Computed values

- free-standing (100) slab of polar orthorhombic (Pca21) ZrO2 with 5 cation layers, polar axis c, bare: one-shot HSE06 on r²SCAN+rVV10 orbitals and geometries (remark: not checked against measurements; it may have no barrier to the lower form; only metastable; the k-mesh can miss a band edge) ionisation energy (mean of both faces) 8.34 eV, electron affinity (mean of both faces) 3.13 eV, theoretical band gap (counting any surface states) 5.21 eV
- slab model of the tetragonal Hf0.5Zr0.5O2 (110) surface (P42/nmc, free-standing, 2 cation layers), indexed on a 3.6 × 3.6 × 5.2 Å cell, Hf and Zr in alternate planes, with 2 H2O taken up on each face per 26 Å² cell: one-shot HSE06 on r²SCAN+rVV10 orbitals and geometries (remark: not checked against measurements; sensitive to the arrangement of H; the k-mesh can miss a band edge) ionisation energy (mean of both faces) 6.41 eV, electron affinity (mean of both faces) 0.56 eV, theoretical band gap (counting any surface states) 5.85 eV
- isolated slab with 6 metal-atom layers built from bulk antipolar Pbca HfO2 in the (010) orientation, indexed on a 10.0 × 5.2 × 5.0 Å cell, at -1.5% biaxial strain, bare: one-shot HSE06 on r²SCAN+rVV10 orbitals and geometries (remark: this method missed its lab check; the k-mesh can miss a band edge) ionisation energy (from the bulk band edge, mean of both faces) 9.29 eV